First-principles data

the Ir(111) slab with a single Sc-for-Ir substitution at 2.2 Å depth was studied in rev-vdW-DF2, where its height of Sc above the clean surface's top atoms equals -2.10 Å, its displacement of Sc from the lattice site equals 0.08 Å, its distance from Sc to the nearest Ir equals 2.70 Å, its Bader charge of Sc equals 1.47 e and its largest displacement of a host atom equals 0.07 Å.